Calculations on one Kr atom in normal-density amorphous SiO2 generated by bond switching with rev-vdW-DF2 on r²SCAN+rVV10 geometries (remark: the same calculation in r2SCAN+rVV10 missed its lab check on average over such films; the glass is a bond-switching model) yield a barrier to permeation (highest point of the easiest path through the glass, relative to the free gas, median over 5 cells) of 1.57 eV and a barrier to diffusion (highest point of the easiest path through the glass, relative to the lowest site, median over 5 cells) of 1.72 eV.